First-principles data

| formula | symmetry | theory | computed semilocal surface band gap [eV] |
|---|---|---|---|
| SrSiO2(OH)2 | Cc | a search for surface states (r2SCAN) | 5.15 |
| MgGeO3 ilmenite | - | a search for surface states (r2SCAN) | 4.66 |
| triclinic As2 Ba2 O7 | No. 2 | a search for surface states (r2SCAN) | 4.19 |
| galena (PbS) | No. 225 | a search for surface states (r2SCAN+rVV10) | 0.58 |